First-principles data

1. monoclinic La$_4$PtPS$_2$ (P2/m, monoclinic): r²SCAN formation energy -1.96 eV per atom
2. rhombohedral Hg$_2$Zn$_3$S$_2$Te$_3$ (R3m, rhombohedral): MACE-MPA-0 (machine-learned potential) bulk modulus 43 GPa
3. orthorhombic Ta-Ir-Co compound Ta$_2$Ir$_5$Co (Amm2, orthorhombic), (001) in-plane biaxial strain of -0.5%: r²SCAN density of states within about 0.2 eV of the Fermi level 0.439 states/eV per atom, energy relative to the unstrained cell 1.579 meV/atom, mean in-plane stress, positive in tension -3.426 GPa
4. tetragonal Ni-Ir-Co compound Ni$_6$IrCo (P4/mmm, tetragonal): MACE-MPA-0 (machine-learned potential) shear modulus (Hill average) 105.1 GPa, Young's modulus (Hill average) 274.5 GPa, elastic constant C11 410.0 GPa, elastic constant C12 119.3 GPa, elastic constant C13 186.0 GPa, elastic constant C33 317.8 GPa
5. orthorhombic hafnium titanium iron germanide Hf$_2$TiFe$_4$Ge$_4$ (Immm, orthorhombic): r²SCAN density of states within about 0.4 eV of the Fermi level 0.565 states/eV per atom, spin polarisation near the Fermi level -38.98 %, largest spin moment on one atom 2.386 μB
6. BaAlGeH (P3m1), +1.5% uniaxial strain along [0001]: GGA-PBEsol (remark: doubtful) mean electronic relative permittivity 15.10, long-wavelength refractive index (mean over directions) 3.885
7. triclinic C$_{26}$H$_8$Br$_2$F$_{14}$N$_2$O$_4$ (P$\bar{1}$, triclinic), at 1 GPa: HSE06+D3 lattice constant a 5.253 Å, lattice constant b 10.80 Å, lattice constant c 11.11 Å, density 2.286 g/cm³, mean distance to the nearest neighbour 1.286 Å, shortest distance from Br to its first shell of neighbours 1.880 Å
8. orthorhombic Ta-Mo-Ru-Ni compound TaMoRuNi$_5$ (Pmm2, orthorhombic): BLYP (remark: doubtful: it includes the strain energy of another functional's geometry) formation energy -0.10 eV per atom